First-principles data

compound  case  theory  remark  nuclear quadrupole coupling constant C_Q of ¹⁷O [MHz]
a-InGaZnO4 at a low density of 4.75 g/cm³  O atom (bonded to 2 Ga and 1 Zn; 3.14 Å from the defect) at an O vacancy (charge 0; the missing O was bonded to 1 In, 1 Ga and 1 Zn; nearest metals In at 1.5 Å, Zn at 1.7 Å, Ga at 2.7 Å, Zn at 2.9 Å and Zn at 3.5 Å)  LAK on r²SCAN geometries  such values missed their lab check; a learned potential made the glass; includes a lasting rearrangement of the glass  4.39